Computed values

With r2SCAN+D3(BJ), we obtain for a neutral Se-on-Ga antisite (site 1 of 4) in Ga₄TeSe₃ (P2₁/m, no. 11) (32-atom cell, from the pure elements) a formation enthalpy of 2.45 eV.